Q: What does DFT (PBEsol) give for a Cu_i (q = 0) center in tetragonal CsAgO (I4/mmm, #139) (calculated in a cell of 36 atoms) (remark: doubtful)?
A: The computed widest gap near the Fermi level is 0.472 eV.

Task: estimate the r2SCAN+D3(BJ) result for the (001) facet of monoclinic InGaAl2O6 (C2/c, #15) (slab thickness = 5.2 Å).
Answer: computed band gap 2.0 eV